Calculated properties

[DFT-PBE] manganese aluminate spinel [Fd-3m], neutral vacant manganese site, 28 atoms per supercell (remark: doubtful: the moment doesn't fit the electron count, so bands are partly filled on this k-mesh): total magnetization of the cell = 5.255 μB, maximum site-projected spin moment = 3.636 μB
[rSCAN] ordered Hf0.25Zr0.75O2 [Pmm2], antimony-for-zirconium substitution (site 1 of 2), 1 of 6 replaced: total magnetization of the cell = 1 μB, maximum site-projected spin moment = 0.249 μB
[DFT (LDA)] NbAu3Se3S [R3m], tungsten-for-niobium substitution, 1 of 4 replaced (remark: doubtful): total magnetization of the cell = 0.003 μB, maximum site-projected spin moment = 0.000 μB
[WC] In2Ga3PAs4 [Cm], Fe substituting for Ga (site 2 of 3), 1 in 9 (remark: doubtful: the moment doesn't fit the electron count, so bands are partly filled on this k-mesh): total magnetization of the cell = 4.482 μB, maximum site-projected spin moment = 3.111 μB
[rSCAN] Al3P2As [P3m1], germanium-for-aluminum substitution (next to 4 P), 1 of 12 replaced (remark: doubtful: the moment doesn't fit the electron count, so bands are partly filled on this k-mesh): total magnetization of the cell = 0.601 μB, maximum site-projected spin moment = 0.069 μB
[DFT-PBE] In2Si2O7 (indium disilicate) [C2/m], neutral vacant silicon site, 33 atoms per supercell: total magnetization of the cell = 4 μB, maximum site-projected spin moment = 0.821 μB
[DFT-PBEsol] Sc2Ge2S5, bromine-for-sulfur substitution (next to 3 Sc) in a sheet, 1 of 20 replaced (remark: doubtful: the moment doesn't fit the electron count, so bands are partly filled on this k-mesh): total magnetization of the cell = 0.556 μB, maximum site-projected spin moment = 0.091 μB
[DFT-r2SCAN] ordered RbCl0.5I0.5 [P4/mmm], selenium-for-chlorine substitution, 1 of 8 replaced: total magnetization of the cell = 1 μB, maximum site-projected spin moment = 0.472 μB
[HSE06+D3(BJ)] BaGa4Se7 (BGSe) [Pc], antimony-for-selenium substitution (site 7 of 7), 1 of 14 replaced (remark: doubtful): total magnetization of the cell = 0.000 μB, maximum site-projected spin moment = 0.000 μB
[DFT (LDA)] CuCrS2 (copper chromium disulfide) [R3m], neutral copper-on-chromium antisite defect, 28 atoms per supercell (remark: doubtful: the moment doesn't fit the electron count, so bands are partly filled on this k-mesh): total magnetization of the cell = 16.14 μB, maximum site-projected spin moment = 2.720 μB
[DFT-PBE] Ga3AlN4 [Cm], neutral Ga vacancy (site 3 of 6), 32-atom cell: total magnetization of the cell = 2.999 μB, maximum site-projected spin moment = 0.482 μB
[DFT (LDA)] ordered AlP0.5As0.5 [P3m1], neutral hydrogen interstitial, 48 atoms per supercell (remark: doubtful): total magnetization of the cell = 0.108 μB, maximum site-projected spin moment = 0.043 μB
[PBE+D3(BJ)] ordered W0.5Mo0.5S1.25Se0.75 [P3m1], neutral vacant molybdenum site (site 1 of 2), 36 atoms per supercell (remark: doubtful: the moment doesn't fit the electron count, so bands are partly filled on this k-mesh): total magnetization of the cell = 1.15 μB, maximum site-projected spin moment = 0.112 μB
[DFT-PBEsol] TiO2 (titanium dioxide) [Fd-3m], gallium-for-titanium substitution, 1 of 8 replaced: total magnetization of the cell = 1 μB, maximum site-projected spin moment = 0.091 μB
[DFT-PBEsol] β-sodium borohydride [P42/nmc], neutral vacant sodium site, 24 atoms per supercell: total magnetization of the cell = 1 μB, maximum site-projected spin moment = 0.061 μB
[PBE+D3(BJ)] GeC3O8 [C2], nitrogen-for-oxygen substitution (site 4 of 4), 12.5% N doping: total magnetization of the cell = 1 μB, maximum site-projected spin moment = 0.936 μB
[r²SCAN+rVV10] TiSn2S4Se2 [Cm], Cl substituting for Se (next to 1 Sn and 2 Ti), 25% Cl (remark: doubtful): total magnetization of the cell = 0.109 μB, maximum site-projected spin moment = 0.037 μB
[DFT-PBEsol] KLaO2 [R-3m], Cr substituting for La, 1 in 7: total magnetization of the cell = 3 μB, maximum site-projected spin moment = 2.792 μB
[r²SCAN+D3(BJ)] SnPtS2Se2 [P3m1], Bi substituting for Pt (site 2 of 2), 25% Bi (remark: doubtful): total magnetization of the cell = 0.274 μB, maximum site-projected spin moment = 0.076 μB
[rVV10] ordered Hf0.75Zr0.25S2 [P-3m1], tantalum-for-hafnium substitution (site 1 of 2), 1 of 9 replaced (remark: doubtful: the moment doesn't fit the electron count, so bands are partly filled on this k-mesh): total magnetization of the cell = 0.607 μB, maximum site-projected spin moment = 0.178 μB
[DFT-PBEsol] 2H-SiC [P63mc], neutral Si vacancy, 48-atom cell: total magnetization of the cell = 2 μB, maximum site-projected spin moment = 0.323 μB
[DFT-PBE] ZrGeO4 (zirconium germanate) [F222], arsenic-for-oxygen substitution (3-fold site), at a (110) biaxial strain of +1.5% (ordered structure's axes), site fraction 1/20: total magnetization of the cell = 1 μB, maximum site-projected spin moment = 0.857 μB
[DFT (LDA)] SnHfS2Se2 [P3m1], gallium-for-tin substitution, 1 of 4 replaced (remark: doubtful: the moment doesn't fit the electron count, so bands are partly filled on this k-mesh): total magnetization of the cell = 0.778 μB, maximum site-projected spin moment = 0.104 μB
[DFT-PBE] Cd2Hg3Zn3S8 [P3m1], Au substituting for Zn (site 2 of 3), 16.7% Au (remark: doubtful): total magnetization of the cell = 0.123 μB, maximum site-projected spin moment = 0.046 μB
[SCAN] α-silicon nitride, aluminum-for-silicon substitution (site 1 of 2), 1 of 12 replaced (remark: doubtful: the moment doesn't fit the electron count, so bands are partly filled on this k-mesh): total magnetization of the cell = 0.500 μB, maximum site-projected spin moment = 0.127 μB
[DFT-PBE] Al5GaN6 [Cm], carbon-for-nitrogen substitution (site 2 of 6), 1 of 18 replaced: total magnetization of the cell = 1 μB, maximum site-projected spin moment = 0.317 μB
[DFT-PBE] MgZn3S4 [Pmm2], P substituting for S (next to 2 Mg and 2 Zn), under +3% of biaxial strain in the (001) plane, 12.5% P (remark: doubtful: the moment doesn't fit the electron count, so bands are partly filled on this k-mesh): total magnetization of the cell = 0.651 μB, maximum site-projected spin moment = 0.166 μB
[DFT-r2SCAN] 6H-zinc sulfide [P63mc], silver-for-zinc substitution (site 2 of 3), 1 of 18 replaced (remark: doubtful): total magnetization of the cell = 0.123 μB, maximum site-projected spin moment = 0.022 μB
[DFT (LDA)] MgV2O6 (magnesium metavanadate) [C2/m], neutral vacant oxygen site (2-fold site), 27 atoms per supercell: total magnetization of the cell = 2 μB, maximum site-projected spin moment = 1.859 μB
[vdW-DF-cx] ordered WS0.5Se1.5 [P3m1], bromine-for-selenium substitution (site 1 of 3), 1 of 12 replaced (remark: doubtful): total magnetization of the cell = 0.001 μB, maximum site-projected spin moment = 0.000 μB
[DFT-PBE] fluorite-type lead fluoride, oxygen-for-fluorine substitution, 1 of 16 replaced: total magnetization of the cell = 0.999 μB, maximum site-projected spin moment = 0.289 μB
[DFT-r2SCAN] Al2GeSiO7 [Cm], fluorine-for-oxygen substitution (site 5 of 5), 7.14% F doping: total magnetization of the cell = 1 μB